First-principles data

According to r2SCAN+rVV10, the etch step (*N)3SiF + H(g) → (*N)2SiHF + *N• (H• breaking the Si-N back bond, from the Si side) on amorphous Si3N4 with 4.3 F and 4.3 NH per nm² (at a site with one Si that starts bonded to F at 1.58, N at 1.73, N at 1.77 and N at 1.80 Å, whose 1.80 Å bond breaks, 1.16 nm² cell) (remark: its edge-sharing tetrahedra may be unusually reactive; one patch of a glass that a learned potential made; one site of one small amorphous model; the surface is metastable, as it has a lower form) has a Δμ_z per cell (surface with adsorbed products − initial surface, z pointing out of the surface) of -0.04 e Å. According to r2SCAN+rVV10, the etch step (*Si)2(*SiCl)GeCl + H(g) → (*Si)(*SiCl)GeHCl + *Si• (H• breaking the Ge-Si back bond, from the Ge side) on Cl-covered Si₀.₅Ge₀.₅(100) surface (2×1, 1 Cl on each dimer atom) (Ge site with starting neighbours Cl 2.16 Å, Si 2.40 Å, Si 2.41 Å, Si 2.46 Å, the 2.41 Å bond being cleaved, cell area 1.22 nm²) (remark: one random arrangement of the alloy) has a Δμ_z per cell (surface with adsorbed products − initial surface, z pointing out of the surface) of 0.05 e Å. According to r2SCAN+rVV10, the reaction SnH3* + H* → SnH2* + H2(g) (elimination from an adsorbed fragment; the group's H leaves with the other site's H) at the two atoms of one dimer (Si-SnH3 and Si-H) on otherwise saturated H/Si(001)-(2×1) surface (cell area 2.36 nm²) has a Δμ_⊥ per cell (TS minus unreacted surface, positive toward vacuum) of 0.02 e Å, a q_Hirshfeld(reacting Si) at the TS of 0.04 e and a q_Hirshfeld(reacting Sn) at the TS of 0.24 e. According to r2SCAN+rVV10, the reaction O-GaMe2* + OH → O-GaMe(CH2)* + H2O (hydrogen abstraction by a radical; following O-H* + GaMe3 → O-GaMe2* + CH4; the grafted Ga is bonded to one O and one OH of the surface) on α-cristobalite SiO2(101) with 4.9 single silanols per nm² (1.63 nm² cell) has a reaction-induced change in the cell's outward surface dipole, with any gaseous byproduct removed, relative to the surface before the step of -0.02 e Å. At the r2SCAN+rVV10 level, the reaction O-ZrCl3* + H2O → O-ZrCl2(OH)* + HCl (co-reactant's ligand exchange; following O-H* + ZrCl4 → O-ZrCl3* + HCl; the grafted Zr is bonded to one O and one OH of the surface) on amorphous HfO₂ with a surface OH density of 6.7 nm⁻² (cell area 1.19 nm²) (remark: one patch of a glass that a learned potential made) shows a reaction-induced change in the cell's outward surface dipole, with any gaseous byproduct removed, relative to the surface before the step of 0.55 e Å.